First-principles data

Formula	Case	Theory	Remark	Result
fluorinated rutile SnO₂(110) (4.7 terminal F/nm², 4.7 bridging F/nm²)	etch step *SnF + HCl(g) → *SnF-Cl + H (on 1 F) (HCl splitting its H-Cl bond), 1.29 nm² cell	r2SCAN+rVV10	not checked against measurements; sensitive to the slab's thickness	adsorption energy before reaction (negative if bound) -0.34 eV
chlorinated monoclinic HfO2(-111), with 2.3 terminal Cl and 6.9 bridging Cl per nm²	etch step *HfCl3 + HCl(g) → *HfCl3-Cl + H (on 1 O) (HCl splitting its H-Cl bond), 1.31 nm² cell	ωB97M-V//r2SCAN+rVV10	not checked against measurements; includes the strain of a crowded layer	adsorption energy before reaction (negative if bound) -0.28 eV; reaction energy ΔEr from the isolated reactants to the product 1.00 eV